a-InGaO (In:Ga = 1:5), O atom (bonded to 3 Ga at 1.81 to 1.93 Å), quenched structure 8, no defects
functional: LAK on r2SCAN geometries
remark: such values missed their lab check; a learned potential made the glass
¹⁷O NMR quadrupolar coupling parameter C_Q: 5.19 MHz